| formula | case | functional | remark | +2/+1 CTL referenced to the 4H-SiC VBM [eV] |
|---|---|---|---|---|
| C interstitial near the SiO2/4H-SiC(1-100) interface | 0.6 Å into amorphous SiO2 from interface 2, bonded to 1 O + 1 Si at charge +2 and to 3 Si at charge -2 | HISS | one site in one model; one charge is only metastable; the same calculation in HSE06 missed its lab check | -0.04 |